[PBE+D3(BJ)] SnSSe in P3m1, trigonal: energy of formation = -0.45 eV per atom
[DFT (LDA)] AlIn₂Ga₃As₆ in P31m, trigonal: energy of formation = -0.30 eV per atom
[DFT (LDA)] Sn₂CSi₉ in P3, trigonal (remark: doubtful: it includes the strain energy of another functional's geometry): energy of formation = 0.14 eV per atom
[PBE+D3(BJ)] Sc₂Bi₂As₃I₃ in C2/m, monoclinic: energy of formation = -0.79 eV per atom
[DFT (LDA)] Zr6FeS2 in P-62m: energy of formation = -0.92 eV per atom
[DFT (LDA)] Zn₂HfGeO₆ in R3, rhombohedral (remark: doubtful: it includes the strain energy of another functional's geometry): energy of formation = -2.56 eV per atom
[DFT-PBE] MoAl₅ in P6₃22, hexagonal: energy of formation = -0.24 eV per atom
[MACE-MPA-0 (machine-learned potential)] Fe2SSe in P4mm (remark: doubtful: it includes the strain energy of another functional's geometry): energy of formation = -0.40 eV per atom